DFT results

Ba$_{3}$Fe$_{2}$SnO$_{9}$ [P4/mmm, tetragonal], neutral vacant oxygen site (site 4 of 4), 30-atom cell
functional: r²SCAN
average outward displacement of the defect's nearest neighbors: 0.159 Å
largest host-atom relaxation distance: 0.159 Å